Calculated properties

ωB97M-V//r2SCAN+rVV10 gives the reaction Si(nPr)Cl3 → Si(nPr)Cl2* + Cl* (Si(nPr)Cl3 = trichloro(propyl)silane) on amorphous HfO2 with 6.7 OH per nm² (1.19 nm² cell) (remark: not checked against measurements; one patch of a glass that a learned potential made; other bonds change too) an energy of the adsorbed products relative to the separated reactants of -1.85 eV.